Li2O [Fm-3m], (111) surface, 10.5 Å film by DFT-PBEsol (remark: doubtful: it includes the strain energy of another functional's geometry) -> surface energy per unit area 0.6 J m⁻²
CoSn2 [I4/mcm], (101) surface, 6.2 Å film by MACE-MPA-0 (machine-learned potential) -> surface energy per unit area 0.8 J m⁻²